Computed values

* GeTc2 (I4/mmm, no. 139): DFT-r2SCAN calculated Eg 0.00 eV
* ordered Li3Ta0.125Nb0.875O4 (R3m, no. 160): DFT-HSE06 calculated Eg 5.67 eV
* EuCd (Pm-3m): DFT-r2SCAN calculated Eg 0.00 eV
* Sc2TeY (Cmcm, no. 63): DFT-r2SCAN calculated Eg 0.00 eV
* Li3BiTe3 (R-3): DFT-HSE06 calculated Eg 2.44 eV
* In2MgTh (P4/mmm, no. 123): DFT-r2SCAN calculated Eg 0.00 eV
* In2S3 (diindium trisulfide) (I4_1md, no. 109): r2SCAN+rVV10 calculated Eg 2.25 eV [measured: In2S3 (I41/amd): band gap = 2.1 eV]
* Al7CrO32Ru8 (P-1, no. 2): DFT-r2SCAN calculated Eg 0.00 eV
* La3Na4Sn4 (Immm, no. 71), spin-restricted: DFT-r2SCAN calculated Eg 0.00 eV
* IMoS (F-43m, no. 216): DFT-HSE06 calculated Eg 1.71 eV
* CuAu-ordered In0.5Ga0.5Sb: DFT-HSE06 calculated Eg 0.39 eV [measured: In0.5Ga0.5Sb (alloy, F-43m): band gap = 0.34 eV]
* MgHgO2 (R-3m): DFT-r2SCAN calculated Eg 2.40 eV